First-principles data

bare rutile TiO2(110), ordered monolayer of the carboxylic acid C12H24O3 (R-COOH → RCOO* + H*, R = 11-hydroxyundecyl, H* on a surface anion) / BEEF-vdW on rev-vdW-DF2 geometries (remark: this kind of calculation missed its lab check; sensitive to the slab's thickness; at one density or more, not every molecule is bonded to the surface; at one density or more, protons moved, so the layer isn't quite the equation's product) / energetically most favorable coverage on a per-molecule basis (out of 2.61, 3.49 and 5.23) 3.49 molecules/nm²
pristine (111) facet of Ir, ordered monolayer of the alcohol C12H26O (R-OH → RO* + ½ H2, R = dodecyl) / optB88-vdW on rev-vdW-DF2 geometries (remark: this kind of calculation missed its lab check) / energetically most favorable coverage on a per-molecule basis (out of 3.93, 4.49 and 5.24) 3.93 molecules/nm²